Simulation summary

Zr3Y4O12 [P-1, #2], Zr_i
functional: r2SCAN with HSE06 band edges
unpaired electron count at charge -2: 0.00

Pt3Ta2Se8 [Pbam, #55], As_Se, Wyckoff site 4g, x = 0.03, y = 0.84, z = 0
functional: r2SCAN with HSE06 band edges
unpaired electron count at charge +1: 0.00
unpaired electron count at charge 0: 1
unpaired electron count at charge -1: 0.00